Simulation summary

Crystal  Space group  System  Functional  Bulk modulus [GPa]
Cu3TeS3Br  R3m  -  r²SCAN+rVV10  62
BaSn  Cmcm  -  DFT-r2SCAN  31
cubic perovskite CsHgF3  Pm-3m  -  DFT-r2SCAN  60
CsBO2 (cesium metaborate)  Cmc2_1  -  r²SCAN+rVV10  39
K2NaAu3Bi2  R3m  -  r²SCAN+rVV10  27
RbCd4As3  R-3m  -  r²SCAN+rVV10  41
Pt2RhGa  I4/mmm  no spin  DFT-r2SCAN  233
LaNi3B2  P6/mmm  no spin  DFT-r2SCAN  180